Simulation summary

r2SCAN predicts that Ti$_{4}$Sn$_{2}$O$_{9}$ [C2] has a shear modulus of 26 GPa and a Young's modulus of 64 GPa.
r2SCAN gives Pt$_{5}$Zn$_{2}$Ge [Pbam] a shear modulus of 69.5 GPa and a Young's modulus of 188 GPa.
r2SCAN gives Pb2HfO6 [P2/c] a shear modulus of 60 GPa and a Young's modulus of 158 GPa.
r2SCAN+rVV10 predicts that CuMgZnTe3 [P-1] has a shear modulus of 14 GPa and a Young's modulus of 36 GPa.
r2SCAN gives Er$_{4}$Ir$_{3}$Pt$_{9}$ [Pm$\bar{3}$m] a shear modulus of 97 GPa and a Young's modulus of 251 GPa.
r2SCAN gives LiHoO$_{2}$ [P2$_{1}$/c] a shear modulus of 53 GPa and a Young's modulus of 138 GPa.
r2SCAN predicts that fluorite-type PtGa$_{2}$ has a shear modulus of 24 GPa and a Young's modulus of 69 GPa.
r2SCAN gives Ti$_{2}$Ge$_{2}$N [P6$_{3}$/mmc] a shear modulus of 77 GPa and a Young's modulus of 197 GPa.
r2SCAN gives Li2La2Ge3 [Cmcm] a shear modulus of 46 GPa and a Young's modulus of 111 GPa.
r2SCAN predicts that Y$_{2}$Al$_{2}$C$_{3}$ [C2/m] has a shear modulus of 80 GPa and a Young's modulus of 195 GPa.
r2SCAN+rVV10 gives NaCa$_{3}$ZnAsSe$_{3}$ [P4/nmm] a shear modulus of 34 GPa and a Young's modulus of 82 GPa.
r2SCAN gives Fe$_{7}$Co$_{8}$Al [Pm$\bar{3}$m] a shear modulus of 122 GPa and a Young's modulus of 305 GPa.
r2SCAN gives Zn$_{8}$FeGa$_{3}$O$_{9}$N$_{3}$ [P1] a shear modulus of 49 GPa and a Young's modulus of 133 GPa.
r2SCAN predicts that Cs2BeAlTiO4(AsO4) [Pc] has a shear modulus of 24 GPa and a Young's modulus of 61 GPa.
r2SCAN gives InGaTeO$_{6}$ [P321] a shear modulus of 82 GPa and a Young's modulus of 214 GPa.
r2SCAN gives LiMgNi$_{3}$Al$_{2}$ [I4mm] a shear modulus of 34 GPa and a Young's modulus of 86 GPa.
r2SCAN predicts that Lu$_{2}$Ru$_{2}$Sn [C2/c] has a shear modulus of 43 GPa and a Young's modulus of 114 GPa.
r2SCAN+rVV10 gives Rb$_{2}$CuNbTe$_{4}$ [C2] a shear modulus of 7 GPa and a Young's modulus of 19 GPa.
r2SCAN+U+rVV10 gives WMoO6 [P-1] a shear modulus of 50 GPa and a Young's modulus of 113 GPa.
r2SCAN gives CaScHf3N5 [C2/m] a shear modulus of 169 GPa and a Young's modulus of 404 GPa.
r2SCAN+U predicts that TiWO5 [Pnma] has a shear modulus of 39 GPa and a Young's modulus of 102 GPa.
r2SCAN predicts that Zr$_{30}$In$_{5}$CBi$_{18}$ [P$\bar{3}$1m] has a shear modulus of 55 GPa and a Young's modulus of 138 GPa.
r2SCAN+rVV10 gives SbAsTe3 [C2/m] a shear modulus of 17 GPa and a Young's modulus of 42 GPa.
r2SCAN predicts that KTe$_{4}$ [P2$_{1}$/c] has a shear modulus of 6 GPa and a Young's modulus of 17 GPa.
r2SCAN+rVV10 gives BiAlO$_{4}$ [Cmmm] a shear modulus of 102 GPa and a Young's modulus of 262 GPa.
r2SCAN predicts that Nb$_{15}$O$_{37}$ [C2/m] has a shear modulus of 66 GPa and a Young's modulus of 175 GPa.
r2SCAN+rVV10 gives Ba$_{2}$Sr$_{6}$LaAsS$_{8}$ [P4$_{2}$/mnm] a shear modulus of 34 GPa and a Young's modulus of 84 GPa.
r2SCAN+rVV10 predicts that Ba$_{3}$GeTe$_{5}$ [I4/mcm] has a shear modulus of 17 GPa and a Young's modulus of 42 GPa.
r2SCAN predicts that MgSi$_{2}$B$_{12}$ [C2/m] has a shear modulus of 149 GPa and a Young's modulus of 347 GPa.
r2SCAN predicts that ZrTaN$_{3}$ [P6$_{3}$cm] has a shear modulus of 94.3 GPa and a Young's modulus of 249 GPa.
r2SCAN gives Ni$_{3}$In$_{2}$Sn [P6/mmm] a shear modulus of 53 GPa and a Young's modulus of 139 GPa.
r2SCAN+rVV10 predicts that CsSi$_{3}$P$_{3}$ [C2/m] has a shear modulus of 28 GPa and a Young's modulus of 69 GPa.